Calculations on amorphous indium gallium oxide (1:5 In:Ga) with one O replaced by F (on a threefold O site with Ga neighbors at 1.84, 1.90 and 1.98 Å in the pristine host, Fermi energy at the conduction band edge, with respect to ½F2 and ½O2) with HISS (remark: a learned potential made the glass; not checked against measurements; one site in one model; in a larger cell the conduction band may take its electrons) yield a formation energy of the defect in the -1 charge state of 1.41 eV.